CsCl-type AlIr (external pressure of 16 GPa) was studied in PBEsol, where its density of states N(E) averaged over approximately E_F ± 0.2 eV equals 0.246 states/eV per atom and its avg. Fermi velocity v_F equals 4.787 10⁵ m/s.